First-principles data

Task: estimate the ωB97X-D3(BJ) result for gaseous Mg(O2CH)⁺ (singlet, cation of: (formato)magnesium).
Answer: zero-point energy 0.665 eV, lowest harmonic wavenumber 351 cm-1 and highest harmonic wavenumber 3158 cm-1

Q: What does BEEF-vdW on rev-vdW-DF2 geometries give for an ordered monolayer of the phosphonic acid C4H11O3P (R-PO(OH)2 → RPO3H* + ½ H2, R = butyl) on clean Cu(111) (4.55 molecules per nm², 1 per cell) (remark: not checked against measurements)?
A: The reaction energy per molecule (from the uncoated surface and the gas, negative if favourable) is -1.16 eV and the work function of the uncoated surface is 4.97 eV.